Formula; Case; Theory; Remark; C_Q(¹⁷O) [MHz]
amorphous InGaZnO4 of low density (5.53 g/cm³); O atom (bonded to 2 In and 1 Ga at 1.88 to 2.09 Å), defect-free, quenched sample 6; r2SCAN with semicore states; "such values missed their lab check; a learned potential made the glass"; 5.12